DFT results

orthorhombic LiB6C (Amm2), T = 600 K; r2SCAN; phonon frequency at which cumulative κ_lat reaches 50% of the total 156 1/cm; phonon frequency at which cumulative κ_lat reaches 90% of the total 462 1/cm
tetragonal Sr3CaS4 (P4/mmm), T = 600 K; r2SCAN+rVV10; phonon frequency at which cumulative κ_lat reaches 50% of the total 61 1/cm; phonon frequency at which cumulative κ_lat reaches 90% of the total 127 1/cm
tetragonal OsGa3 (P4_2/mnm), T = 300 K; r2SCAN; phonon frequency at which cumulative κ_lat reaches 50% of the total 50 1/cm; phonon frequency at which cumulative κ_lat reaches 90% of the total 115 1/cm
trigonal tungsten sulfoselenide (P-3m1), T = 300 K; r2SCAN+rVV10; phonon frequency at which cumulative κ_lat reaches 50% of the total 93 1/cm; phonon frequency at which cumulative κ_lat reaches 90% of the total 133 1/cm
rhombohedral YScN2 (R-3m), T = 600 K; r2SCAN; phonon frequency at which cumulative κ_lat reaches 50% of the total 124 1/cm; phonon frequency at which cumulative κ_lat reaches 90% of the total 367 1/cm
BaSi2P2 (P42mc), at 600 K; r2SCAN; phonon frequency at which cumulative κ_lat reaches 50% of the total 36 1/cm; phonon frequency at which cumulative κ_lat reaches 90% of the total 136 1/cm
rhombohedral RuIrF6 (R-3), T = 300 K; r2SCAN; phonon frequency at which cumulative κ_lat reaches 50% of the total 67 1/cm; phonon frequency at which cumulative κ_lat reaches 90% of the total 138 1/cm
trigonal Cu2InCrO4 (P-3m1), T = 600 K; r2SCAN+U; phonon frequency at which cumulative κ_lat reaches 50% of the total 62 1/cm; phonon frequency at which cumulative κ_lat reaches 90% of the total 209 1/cm
o-silicon diphosphide (Pbam), T = 600 K; r2SCAN+rVV10; phonon frequency at which cumulative κ_lat reaches 50% of the total 92 1/cm; phonon frequency at which cumulative κ_lat reaches 90% of the total 196 1/cm
YBiMg2O6 (R3), at 300 K; r2SCAN; phonon frequency at which cumulative κ_lat reaches 50% of the total 62 1/cm; phonon frequency at which cumulative κ_lat reaches 90% of the total 117 1/cm
rhombohedral CoGa2TiO6 (R3), T = 600 K; r2SCAN+U; phonon frequency at which cumulative κ_lat reaches 50% of the total 75 1/cm; phonon frequency at which cumulative κ_lat reaches 90% of the total 209 1/cm
orthorhombic tantalum pentoxide (Cmcm), T = 600 K; r2SCAN; phonon frequency at which cumulative κ_lat reaches 50% of the total 60 1/cm; phonon frequency at which cumulative κ_lat reaches 90% of the total 350 1/cm